We ran SG4 on ZnHgCd4Se6 in P3m1 and found that its lowest q = 0 optical phonon frequency ν_opt (minus sign if imaginary) is 16.47 cm⁻¹.
We ran PBEsol on a sheet of Ge2SeTe (+0.75% biaxial strain in its plane) and found that its lowest q = 0 optical phonon frequency ν_opt (minus sign if imaginary) is 60.59 cm⁻¹.
We ran optPBE-vdW on AlZnSbSe in R3m and found that its lowest q = 0 optical phonon frequency ν_opt (minus sign if imaginary) is 48.58 cm⁻¹.
When La2Mn2CGa2 in C2/m is calculated with PET-OMat-S (machine-learned potential), the lowest q = 0 optical phonon frequency ν_opt (minus sign if imaginary) is 74.01 cm⁻¹.